At the DD-PBE0 on HSE06 geometries level, Co on Hf's site in monoclinic HfO2 [P21/c] (charge +1, spin 1, about C1 symmetry, nucleus: O with 1 Co at 1.86 Å and 2 Hf at 2.08 to 2.09 Å, 1.86 Å from the atom with the most spin) (remark: a lower, rearranged state exists; the ground state is unsure) shows an isotropic ¹⁷O hyperfine coupling a of -1.21 MHz, an axial ¹⁷O hyperfine coupling b (A∥ = a + 2b) of 7.11 MHz, a quadrupole coupling eQVzz/h of ¹⁷O of -7.53 MHz and a net spin on the atom (in its Voronoi cell) of -0.052 electrons. According to r2SCAN on HSE06 geometries, the Fe_Hf defect in monoclinic HfZrO₄ (HZO) [Pc] (polar orthorhombic phase, Hf and Zr in alternate (001) planes, charge +2, spin 2, about C1 symmetry, nucleus: O with 1 Fe at 1.85 Å, 2 Zr at 2.19 to 2.65 Å and 1 Hf at 2.35 Å, 1.85 Å from the atom with the most spin) (remark: a lower, rearranged state exists; the ground state is unsure; in a test radical the isotropic part was over 25% off the all-electron value) has an isotropic ¹⁷O hyperfine coupling a of -4.19 MHz and an axial ¹⁷O hyperfine coupling b (A∥ = a + 2b) of 4.25 MHz. At the HSE06 level, the (C_Al + V_Al) complex in α-alumina (charge +1, spin 3/2, about C1 symmetry, nucleus: O with 4 Al at 1.85 to 2.07 Å, 2.44 Å from the atom with the most spin) (remark: a state with opposed spins is lower; the ground state is unsure) shows an isotropic ¹⁷O hyperfine coupling a of -7.28 MHz, an axial ¹⁷O hyperfine coupling b (A∥ = a + 2b) of -7.99 MHz, a net spin on the atom (in its Voronoi cell) of 0.138 electrons, a net s spin on the atom (in its PAW sphere) of 0.004 electrons and a net p spin on the atom (in its PAW sphere) of 0.123 electrons. At the r2SCAN on HSE06 geometries level, the (Al_Si + B_Si) complex in α-quartz silica (charge -1, spin 1/2, about C1 symmetry, nucleus: O with 1 B at 1.44 Å and 1 Si at 1.60 Å, 2.3 Å from the atom with the most spin) (remark: HSE06, which gave the structure, may spread the hole too far; in a test radical the isotropic part was over 25% off the all-electron value) shows an isotropic ¹⁷O hyperfine coupling a of -24.3 MHz and an axial ¹⁷O hyperfine coupling b (A∥ = a + 2b) of -17.7 MHz.